Calculated properties

a Si dangling bond (backed by three O) near the interface of SiO2 on the polar faces of 4H-SiC, 4.6 Å into the amorphous SiO2 from interface 1, the Si face, (0001), of 4H-SiC against SiO2, total charge 0, reaction: Si• + H2O → Si-OH + H; HISS (remark: one path at one site in one model; a higher saddle may be missing; not checked against measurements); TS energy referenced to the separated reactants, neutral dangling bond and gas-phase H2O: 0.80 eV